Computed values

Q: What does DFT (LDA) give for antipolar orthorhombic (Pbca) Hf0.5Zr0.5O2 with Gd on 6.25% of the cation sites and compensating vacancies on 1.56% of the O sites (clamped to the polar phase's (111) plane at +2% biaxial strain, in its own lowest orientation, one quasi-random Hf15Zr15Gd2O63 cell) (remark: not checked against measurements)?
A: The relative energy (polar Pca2_1 film = 0) is -10.1 meV per formula unit.

Task: estimate the HSE06 on r2SCAN+rVV10 geometries result for antipolar o-HfO2 (Pbca) (epitaxially strained to the (001) plane of the polar phase at -2% biaxial strain, in its own lowest-energy orientation) (remark: not checked against measurements).
Answer: relative energy (polar Pca2_1 film = 0) -55.6 meV per formula unit

Task: estimate the HSE06 on r2SCAN+rVV10 geometries result for Sr-doped m-ZrO2 (P21/c), 3.12 cat% Sr, with 1.56% compensating O vacancies (coherent with the (111) plane of the polar phase at +1% biaxial strain, in its own most stable orientation, one SQS supercell (Zr31SrO63)) (remark: not checked against measurements).
Answer: relative energy (polar Pca2_1 film = 0) 27.1 meV per formula unit

Task: estimate the DFT-PBEsol result for Mg:ZrO2 in the antipolar Pbca phase, 3.12 cation% Mg, with compensating V_O on 1.56% of O sites (coherent with the (001) plane of the polar phase at -3% biaxial strain, in its own most stable orientation, one SQS supercell (Zr31MgO63)) (remark: not checked against measurements).
Answer: relative energy (polar Pca2_1 film = 0) -76.9 meV per formula unit

Task: estimate the DFT-r2SCAN result for Ge-alloyed polar Pca2₁ ZrO2 with Ge on 6.25% of cation sites (coherent with the (001) plane of the polar phase at -1% biaxial strain, in its own most stable orientation, one SQS supercell (Zr30Ge2O64)) (remark: not checked against measurements).
Answer: relative energy (polar Pca2_1 film = 0) 0.0 meV per formula unit

Q: What does DFT-r2SCAN give for Ce-doped m-HfO2 (P21/c), 6.25 cat% Ce (coherent with the (111) plane of the polar phase at -1% biaxial strain, in its own most stable orientation, one SQS supercell (Hf30Ce2O64)) (remark: not checked against measurements; the monoclinic phase is strongly distorted)?
A: The relative energy (polar Pca2_1 film = 0) is 14.2 meV per formula unit.

Q: What does DFT-r2SCAN give for Si-doped Pbcn HfO2 (6.25 cat.% Si) (coherent with the (001) plane of the polar phase at 0% biaxial strain, in its own most stable orientation, one SQS supercell (Hf30Si2O64)) (remark: not checked against measurements)?
A: The relative energy (polar Pca2_1 film = 0) is 50.7 meV per formula unit.

Q: What does DFT-PBEsol give for Ge-alloyed polar Pca2₁ Hf0.5Zr0.5O2 with Ge on 6.25% of cation sites (coherent with the (001) plane of the polar phase at +1% biaxial strain, in its own most stable orientation, one SQS supercell (Hf15Zr15Ge2O64)) (remark: not checked against measurements)?
A: The relative energy (polar Pca2_1 film = 0) is -4.5 meV per formula unit.

Q: What does DFT-PBEsol give for t-phase ZrO2 (P42/nmc) with 6.25% Gd (cation-site basis) and 1.56% compensating O vacancies (O-site basis) (coherent with the (111) plane of the polar phase at 0% biaxial strain, in its own most stable orientation, one SQS supercell (Zr30Gd2O63)) (remark: the same calculation in r2SCAN+rVV10 missed its lab check)?
A: The relative energy (polar Pca2_1 film = 0) is 0.1 meV per formula unit.

Q: What does DFT-r2SCAN give for polar orthorhombic (Pca21) HfO2 with Mg on 3.12% of the cation sites and compensating vacancies on 1.56% of the O sites (clamped to the polar phase's (001) plane at -1% biaxial strain, in its own lowest orientation, one quasi-random Hf31MgO63 cell) (remark: not checked against measurements)?
A: The relative energy (polar Pca2_1 film = 0) is 0.0 meV per formula unit.

Task: estimate the HSE06 on r2SCAN+rVV10 geometries result for t-phase HfO2 (P42/nmc) with 3.12% Ba (cation-site basis) and 1.56% compensating O vacancies (O-site basis) (coherent with the (111) plane of the polar phase at +3% biaxial strain, in its own most stable orientation, one SQS supercell (Hf31BaO63)) (remark: the same calculation in r2SCAN+rVV10 missed its lab check; the tetragonal cell is distorted, and is tetragonal only on average).
Answer: relative energy (polar Pca2_1 film = 0) 15.9 meV per formula unit

Q: What does DFT (LDA) give for m-Hf0.5Zr0.5O2 (P21/c) (coherent with the (111) plane of the polar phase at +1% biaxial strain, in its own most stable orientation, one SQS supercell (Hf16Zr16O64)) (remark: not checked against measurements)?
A: The relative energy (polar Pca2_1 film = 0) is 20.7 meV per formula unit.

Q: What does HSE06 on r2SCAN+rVV10 geometries give for La-doped m-Hf0.5Zr0.5O2 (P21/c), 6.25 cat% La, with 1.56% compensating O vacancies (coherent with the (001) plane of the polar phase at +2% biaxial strain, in its own most stable orientation, one SQS supercell (Hf15Zr15La2O63)) (remark: not checked against measurements)?
A: The relative energy (polar Pca2_1 film = 0) is -62.7 meV per formula unit.

Task: estimate the DFT-r2SCAN result for Ca:Hf0.5Zr0.5O2 in the antipolar Pbca phase, 3.12 cation% Ca, with compensating V_O on 1.56% of O sites (coherent with the (111) plane of the polar phase at +1% biaxial strain, in its own most stable orientation, one SQS supercell (Zr16Hf15CaO63)) (remark: not checked against measurements).
Answer: relative energy (polar Pca2_1 film = 0) -5.9 meV per formula unit

Task: estimate the DFT-r2SCAN result for polar orthorhombic (Pca21) Hf0.5Zr0.5O2 with Mg on 3.12% of the cation sites and compensating vacancies on 1.56% of the O sites (clamped to the polar phase's (111) plane at +3% biaxial strain, in its own lowest orientation, one quasi-random Zr16Hf15MgO63 cell) (remark: not checked against measurements).
Answer: relative energy (polar Pca2_1 film = 0) 0.0 meV per formula unit

Q: What does DFT (LDA) give for HfO2:Sr (Pca2₁, 3.12% cation-site substitution, 1.56% of O sites vacant for charge balance) (coherent with the (001) plane of the polar phase at -3% biaxial strain, in its own most stable orientation, one SQS supercell (Hf31SrO63)) (remark: not checked against measurements)?
A: The relative energy (polar Pca2_1 film = 0) is -63.1 meV per formula unit.

Q: What does DFT-r2SCAN give for t-phase ZrO2 (P42/nmc) with 6.25% Al (cation-site basis) and 1.56% compensating O vacancies (O-site basis) (coherent with the (111) plane of the polar phase at +1% biaxial strain, in its own most stable orientation, one SQS supercell (Zr30Al2O63)) (remark: the same calculation in r2SCAN+rVV10 missed its lab check)?
A: The relative energy (polar Pca2_1 film = 0) is 6.7 meV per formula unit.

Task: estimate the HSE06 on r2SCAN+rVV10 geometries result for Y:Hf0.5Zr0.5O2 in the antipolar Pbca phase, 6.25 cation% Y, with compensating V_O on 1.56% of O sites (coherent with the (111) plane of the polar phase at 0% biaxial strain, in its own most stable orientation, one SQS supercell (Hf15Zr15Y2O63)) (remark: not checked against measurements).
Answer: relative energy (polar Pca2_1 film = 0) -6.6 meV per formula unit

Q: What does DFT-r2SCAN give for Ca:ZrO2 in the antipolar Pbca phase, 3.12 cation% Ca, with compensating V_O on 1.56% of O sites (coherent with the (111) plane of the polar phase at -3% biaxial strain, in its own most stable orientation, one SQS supercell (Zr31CaO63)) (remark: not checked against measurements)?
A: The relative energy (polar Pca2_1 film = 0) is -19.1 meV per formula unit.